Formula & Symmetry & Functional & Calculated band gap [eV] \\
\hline
Sr4Al6O13 & I-43m & HSE & 4.89 \\